DFT results

Crystal; Space group; System; Theory; Calculated band gap [eV]
ordered In0.5Ga0.5S; P63mc; -; HSE06@PBE; 1.9
YPtAg; Cmcm; -; LDA (VWN); 0.0
Sr2NiO3Cl; P4/nmm; (100) surface, 9.5 Å film; HISS; 0.0
V3Co7; C2/m; -; EV93; 0.0